Pt₃GeSi (Cmcm, no. 63), (001) biaxial strain, ε = -2% by PBE -> avg. in-plane stress (+ = tension) -3.308 GPa